Computed values

| Crystal | Case | Theory | Remark | Result |
|---|---|---|---|---|
| CH$_3$CH$_2$I on Mo(110) with 5.3 preadsorbed I atoms per nm² | simulation cell of 1.12 nm² in the surface plane | r2SCAN+rVV10//rev-vdW-DF2 | the same calculation in rev-vdW-DF2 missed its lab check on clean surfaces | chemisorption or physisorption energy (negative if bound) -0.90 eV; adsorption energy relative to that on the clean surface (positive = destabilized) 0.65 eV |
| Hf(NEtMe)4 adsorbed on GaN(0001), with OH on three in four of the top Ga atoms and H2O on the rest | 0.95 intact molecules per nm² | RPBE-D3//r2SCAN+rVV10 | not checked against measurements; the slab has an unscreened polarization field; the surface is metastable, as it has a lower form | E$_{slab}$+ads − E$_{slab}$ − E$_{ads}$,free -0.63 eV |
| SiH$_2$I$_2$ adsorbed on the Si-terminated NbSi$_2$(10$\bar{1}$2) surface pre-covered by 6.5 Br nm⁻² | simulation cell of 1.53 nm² in the surface plane | rev-vdW-DF2 | this method missed its lab check on clean surfaces; the surface itself rearranges | chemisorption or physisorption energy (negative if bound) -0.46 eV |
| Ru(CH2CHCH2)2(cod) adsorbed on Ru(0001) precovered with 7.5 CO per nm² | 1.59 nm² cell, cod: 1,5-cyclooctadiene | r2SCAN+rVV10//rev-vdW-DF2 | the same calculation in rev-vdW-DF2 missed its lab check on clean surfaces | chemisorption or physisorption energy (negative if bound) -2.09 eV |
| BCl$_3$ on AlN(0001) terminated by a 3:1 mix of OH and H$_2$O on the top Al atoms | 1.00 intact molecules per nm² | rev-vdW-DF2//r2SCAN+rVV10 | not checked against measurements; the slab has an unscreened polarization field; the surface is metastable, as it has a lower form; a bond of the surface opens | E$_{slab}$+ads − E$_{slab}$ − E$_{ads}$,free -1.78 eV |
| CH$_3$CH(CH$_3$)NC(CH$_3$)NC(CH$_3$)CH$_3$ adsorbed on the Al/Cu-terminated (101) surface of θ-CuAl$_2$ | - | rev-vdW-DF2 | this method missed its lab check | chemisorption or physisorption energy (negative if bound) -2.26 eV; ΔE$_f$ (vs. CH$_4$(g), NH$_3$(g), H$_2$(g)) 5.63 eV |
| CH3OH adsorbed on Ir(211) precovered with 1.6 hfac per nm² | 1.82 nm² cell, hfac: hexafluoroacetylacetonate | r2SCAN+rVV10//rev-vdW-DF2 | the same calculation in rev-vdW-DF2 missed its lab check on clean surfaces | chemisorption or physisorption energy (negative if bound) -1.76 eV |
| C$_2$H$_4$/Ge(100)-(2×1) with OH and H on opposite ends of each dimer and every OH on the same side of the row | 0.78 intact molecules per nm² | ωB97M-V//r2SCAN+rVV10 | not checked against measurements; at best metastable, as a reacted form is lower in r2SCAN+rVV10 | E$_{slab}$+ads − E$_{slab}$ − E$_{ads}$,free -0.30 eV |
| NH3 adsorbed on Rh(211) precovered with 9.4 NH per nm² | 1.07 nm² cell | rev-vdW-DF2 | this method missed its lab check on clean surfaces | chemisorption or physisorption energy (negative if bound) -0.53 eV |
| SiMe3Cl adsorbed on bare tetragonal SrTiO3(001), SrO-ended | 0.83 intact molecules per nm² | rev-vdW-DF2//r2SCAN+rVV10 | not checked against measurements; the real surface's reconstruction is left out; at best metastable, as a reacted form is lower in r2SCAN+rVV10 | E$_{slab}$+ads − E$_{slab}$ − E$_{ads}$,free -0.55 eV |
| adsorbed I atom on the Si-terminated NiSi$_2$(111) surface precovered with 8.7 Cl atoms/nm² | simulation cell of 1.15 nm² in the surface plane | RPBE//rev-vdW-DF2 | the same calculation in rev-vdW-DF2 missed its lab check on clean surfaces; the surface itself rearranges; the layer rearranges into a higher form than its reference, and a lower one may exist | chemisorption or physisorption energy (negative if bound) -0.11 eV; adsorption energy relative to that on the clean surface (positive = destabilized) 1.96 eV |
| trifluoroacetylacetone (enol) adsorbed on bare monoclinic ZrO2(-111) | 0.75 intact molecules per nm² | r2SCAN+rVV10 | not checked against measurements; at best metastable, as a reacted form is lower in r2SCAN+rVV10 | E$_{slab}$+ads − E$_{slab}$ − E$_{ads}$,free -2.30 eV |
| MoF6 adsorbed on θ-TaN(0001), with a full layer of NH in the places of the next N | coverage 1.12 per nm², intact | rev-vdW-DF2 | not checked against measurements; an idealized termination; a bond of the surface opens | E$_{slab}$+ads − E$_{slab}$ − E$_{ads}$,free -0.97 eV |
| SiH3CH3 adsorbed on Ni/Si-terminated NiSi(111) precovered with 1.9 Me-amd per nm² | 1.54 nm² cell, Me-amd: N,N'-dimethylacetamidinate | rev-vdW-DF2 | this method missed its lab check on clean surfaces | chemisorption or physisorption energy (negative if bound) -0.38 eV |
| octafluorocyclobutane adsorbed on bare monoclinic HfO2(001) | 0.95 intact molecules per nm² | HSE06-D3//r2SCAN+rVV10 | not checked against measurements; the surface is metastable, as it has a lower form; a bond of the surface opens | E$_{slab}$+ads − E$_{slab}$ − E$_{ads}$,free -0.70 eV |
| RuO$_4$ adsorbed on Si(111)-(1×1)-Cl with monolayer Cl termination of the top Si atoms | 0.87 intact molecules per nm² | HSE06-D3//r2SCAN+rVV10 | not checked against measurements; at best metastable, as a reacted form is lower in r2SCAN+rVV10 | E$_{slab}$+ads − E$_{slab}$ − E$_{ads}$,free -0.30 eV |
| CH$_3$(ads) on (Al,Rh)-terminated RhAl(110) with Cl preadsorbed at 5.9 nm⁻² | simulation cell of 1.01 nm² in the surface plane | rev-vdW-DF2 | this method missed its lab check on clean surfaces | chemisorption or physisorption energy (negative if bound) -1.58 eV; adsorption energy relative to that on the clean surface (positive = destabilized) 0.35 eV |
| Ru(dmbd)(CO)3 adsorbed on Al-terminated RuAl(100) precovered with 16.1 H per nm² | 1.61 nm² cell, dmbd: 2,3-dimethylbutadiene | rev-vdW-DF2 | this method missed its lab check on clean surfaces | chemisorption or physisorption energy (negative if bound) -2.37 eV; adsorption energy relative to that on the clean surface (positive = destabilized) -1.09 eV |